First-principles data

* SnSi<sub>5</sub>Ge<sub>6</sub> (space group C2, No. 5): DFT-PBE m<sub>h</sub>* (harmonic average over directions) 0.104 m_e, VRH shear modulus G 50.55 GPa, VRH Young's modulus 121.2 GPa, Poisson's ratio (Hill) 0.199, hardness (Vickers, empirical estimate) 7.633 GPa
* tetragonal KNbO<sub>3</sub>, uniaxial strain ∥ [110]: -2.25%: DFT-PBEsol (remark: doubtful: two programs disagree under PBEsol) m<sub>h</sub>* (harmonic average over directions) 1.489 m_e
* MgSn<sub>5</sub>O<sub>6</sub> (space group P4mm, No. 99): MS2 m<sub>h</sub>* (harmonic average over directions) 1.310 m_e
* GePb2O6 (space group C2): AM05 (remark: doubtful) m<sub>h</sub>* (harmonic average over directions) 2.220 m_e